Computed values

trigonal Co3Fe2Ge (space group P-3m1) by DFT-r2SCAN => log moment slope with log volume 0.28, hydrostatic bulk modulus 205 GPa